DFT results

Compound; Case; Functional; Remark; ΔE vs. 0.25 CaTiO₃ (perovskite) + 0.75 NdAlO₃ (perovskite) [meV per formula unit]
CaTiO₃-based perovskite alloy with 6 Nd on the Ca sublattice and 6 Al on the Ti sublattice per 8 formula units; single SQS, relaxed to zero stress; DFT-LDA; not checked against measurements; 55.2